First-principles data

Task: estimate the DFT-r2SCAN result for CmPt2 [Fd-3m].
Answer: second-order elastic constant C11 249 GPa, second-order elastic constant C12 134 GPa and second-order elastic constant C44 90.4 GPa